amorphous HfO₂ with 6.7 OH/nm², (cyclopentadienyl)tris(dimethylamido)hafnium adsorbed on a full inhibitor layer of trimethoxy(phenyl)silane (bound by SiPh(OMe)3 + H* → SiC8H11O2* + CH4O; 2.5 per nm²), supercell area of 1.19 nm² by transition-state theory on HSE06-D3(BJ)//r2SCAN+rVV10 (remark: not checked against measurements; one patch of a glass that a learned potential made; with estimated vibrations) → Arrhenius activation energy of molecular desorption (250 °C) 0.73 eV, log10 of the rate constant of molecular desorption in s⁻¹ (150 °C) 10.4, log10 of the rate constant of molecular desorption in s⁻¹ (250 °C) 12.1
methylated a-SiO₂ slab modeling SiOCH, bearing 2.8 Si-CH₃ groups and 1.4 OH groups per nm², Si(NCO)4 adsorbed on a full inhibitor layer of (dimethylamino)trimethylsilane (bound by SiMe3(NMe2) + H* → SiC3H9* + C2H7N; 0.7 per nm²), supercell area of 1.45 nm² by transition-state theory on rev-vdW-DF2//r2SCAN+rVV10 (remark: not checked against measurements; one patch of a glass that a learned potential made; the slab may have a lower form; with estimated vibrations) → Arrhenius activation energy of molecular desorption (250 °C) 0.54 eV, log10 of the rate constant of molecular desorption in s⁻¹ (150 °C) 11.3, log10 of the rate constant of molecular desorption in s⁻¹ (250 °C) 12.6
bare Ru(0001), tricarbonyl(trimethylenemethane)ruthenium adsorbed on a full inhibitor layer of diethyl sulfide (bound by Et2S → C2H5S* + C2H5*; 2.5 per nm²), 1.57 nm² cell by transition-state theory on optB88-vdW//r2SCAN+rVV10 (remark: not checked against measurements; with estimated vibrations) → Arrhenius activation energy of molecular desorption (250 °C) 0.72 eV, log10 of the rate constant of molecular desorption in s⁻¹ (150 °C) 9.0, log10 of the rate constant of molecular desorption in s⁻¹ (250 °C) 10.6, log10 of the rate constant of molecular desorption in s⁻¹ (350 °C) 11.7
bare W(110), (cyclopentadienyl)tris(dimethylamido)hafnium adsorbed on a full inhibitor layer of benzenethiol (bound by PhSH → C6H5S* + ½ H2; 2.0 per nm²), less one molecule per cell,, 1.48 nm² cell by transition-state theory on r2SCAN+rVV10 (remark: not checked against measurements; with estimated vibrations) → Arrhenius activation energy of molecular desorption (250 °C) 2.48 eV, log10 of the prefactor of molecular desorption in s⁻¹ (250 °C) 24.0, log10 of the rate constant of molecular desorption in s⁻¹ (150 °C) -5.5, log10 of the rate constant of molecular desorption in s⁻¹ (250 °C) 0.1, log10 of the rate constant of molecular desorption in s⁻¹ (350 °C) 4.0